DFT results

[N12] Ca2Rh [I4/mcm]: electronic density of states near the Fermi level (within about 0.4 eV) = 0.607 states/eV per atom
[HISS] ZrTe2 (1 1 0) surface [C2/m, no. 12], 10.7 Å film: work function = 4.6 eV
[HSEsol] In2Ga2BAs5 (0 1 0) surface [Cm, no. 8], 7.9 Å film: computed lowest direct band-gap energy E_dir = 1.463 eV
[DFT (PBEsol)] HoAsO4 [I4_1/amd, no. 141]: lattice constant a = 7.065 Å, c lattice constant = 6.266 Å, crystal density = 6.452 g/cm3, avg. NN distance r_NN = 1.798 Å, shortest nearest-neighbor distance = 1.698 Å [expt.: a = 7.055, c = 6.316 Å (zircon)]
[r2SCAN+rVV10] Sn3Se3S [P2_1/m, no. 11]: E_f = -0.5 eV per atom
[PET-OMat-S (machine-learned potential)] Ni2InTe [Pbcm, no. 57]: E_f = -0.2 eV per atom
[HSE06+BSE] La2Sc2O4SeS [Amm2] (remark: doubtful): binding energy E_bind of the lowest momentum-direct exciton = 0.389 eV, lowest dipole-allowed exciton energy = 3.025 eV, refractive index at 589 nm including excitonic effects = 2.622
[r2SCAN meta-GGA] ordered Cd0.2Zn0.8S0.4Te0.6 (11-20) surface [R3m, no. 160], 4.2 Å film: specific surface energy = 0.3 J/m^2